Simulation summary

crystal  system  theory  remark  net spin on the atom (in its Voronoi cell) [electrons]
diamond cubic Si  Al(i) defect, charge +2, spin 1/2, about Td symmetry, nucleus: Si with 4 Si at 2.35 to 2.36 Å, 4.85 Å from the atom with the most spin, mean of 4 alike  PBEsol on HSE06 geometries  another electronic state than HSE06's; not a gapped ground state in this method  0.004